First-principles data

crystal; case; method; remark; result
graphene with an adsorbed Ru_6 cluster; most stable flat-lying geometry; r²SCAN+rVV10; -; "minimum Ru-Ru interatomic distance in the cluster 2.30 Å; shortest bond length to surface C 2.10 Å; Bader net charge on the supported cluster (positive = electron-deficient) 1.13 e; net Hirshfeld spin moment of the cluster 5.9 μ_B; adhesion energy relative to the free cluster frozen in its supported geometry (positive = bound) 2.90 eV"
a 4-atom Ru cluster on monolayer 1T-SnS2; lowest flat-lying form; r²SCAN+rVV10; the flat form isn't level; "minimum Ru-Ru interatomic distance in the cluster 2.37 Å; shortest bond length to surface S 2.28 Å; Bader net charge on the supported cluster (positive = electron-deficient) 1.12 e; net Hirshfeld spin moment of the cluster 3.6 μ_B; adhesion energy relative to the free cluster frozen in its supported geometry (positive = bound) 12.64 eV"
4-atom Ru nucleus on a Mo(110) substrate; energetically best mounded or standing shape; r²SCAN+rVV10; -; "minimum Ru-Ru interatomic distance in the cluster 2.36 Å; shortest bond length to surface Mo 2.41 Å; Bader net charge on the supported cluster (positive = electron-deficient) -1.40 e; net Hirshfeld spin moment of the cluster 2.6 μ_B; adhesion energy relative to the free cluster frozen in its supported geometry (positive = bound) 13.19 eV"
a 6-atom Ru cluster on bare β-Si3N4(0001); lowest flat-lying form; r²SCAN+rVV10; the surface is metastable, as it has a lower form; "minimum Ru-Ru interatomic distance in the cluster 2.22 Å; shortest bond length to surface N 1.95 Å; Bader net charge on the supported cluster (positive = electron-deficient) 1.28 e; net Hirshfeld spin moment of the cluster 5.3 μ_B; adhesion energy relative to the free cluster frozen in its supported geometry (positive = bound) 21.29 eV"
adsorbed Ru 6-mer on clean rutile-type TiO2(110); most stable flat-lying geometry; r²SCAN+rVV10; "depends on the slab's thickness; the flat form isn't level"; "minimum Ru-Ru interatomic distance in the cluster 2.26 Å; shortest bond length to surface O 2.01 Å; Bader net charge on the supported cluster (positive = electron-deficient) 1.36 e; net Hirshfeld spin moment of the cluster 2.0 μ_B; adhesion energy relative to the free cluster frozen in its supported geometry (positive = bound) 7.72 eV"
Ru3 on S-deficient monolayer MoS2 (freestanding, one S vacancy per 16 top S sites); most stable flat-lying geometry; r²SCAN+rVV10; -; "minimum Ru-Ru interatomic distance in the cluster 2.29 Å; shortest bond length to surface S 2.32 Å; Bader net charge on the supported cluster (positive = electron-deficient) 0.53 e; net Hirshfeld spin moment of the cluster 3.6 μ_B; adhesion energy relative to the free cluster frozen in its supported geometry (positive = bound) 6.66 eV"
Ru_6 cluster on the clean m-ZrO2(-111) surface; energetically best mounded or standing shape; r²SCAN+rVV10; the program warned about an electronic state; "minimum Ru-Ru interatomic distance in the cluster 2.26 Å; shortest bond length to surface O 2.06 Å; Bader net charge on the supported cluster (positive = electron-deficient) 0.38 e; net Hirshfeld spin moment of the cluster 0.0 μ_B; adhesion energy relative to the free cluster frozen in its supported geometry (positive = bound) 6.99 eV"
a 2-atom Ru cluster on Si(111), with one CH3 on each top Si atom; lowest flat-lying form; r²SCAN+rVV10; the flat form isn't level; "minimum Ru-Ru interatomic distance in the cluster 2.12 Å; shortest bond length to surface H 1.99 Å; Bader net charge on the supported cluster (positive = electron-deficient) 0.01 e; net Hirshfeld spin moment of the cluster 3.9 μ_B; adhesion energy relative to the free cluster frozen in its supported geometry (positive = bound) 0.55 eV"